Crystal; Symmetry; System; Theory; Result
Ga4Se3S; P63mc; at 6 GPa; HSE06+D3; volume strain ε_V -11.81 %
Mg2STe; #26; -; PET-OMat-S (machine-learned potential); V/N 28.2 Å^3/atom